Computed values

[PBEsol] α-cristobalite SiO2(101) with 4.9 single silanols per nm², band of the O-H stretch of weakly hydrogen-bonded OH bonded to Si (the higher in wavenumber of 2 such; one mode per cell) at the reacting site before the step O-SiMe3* + AlMe2(OiPr) → O-AlMe(OiPr)* + SiMe4 (earlier: SiMe3(NMe2) binds at O-H and loses NMe2 as HNMe2), 1.6 nm² cell (remark: not checked against measurements; rough, from few k-points): integrated IR absorption intensity per cell, summed over both in-plane polarisations = 420 km/mol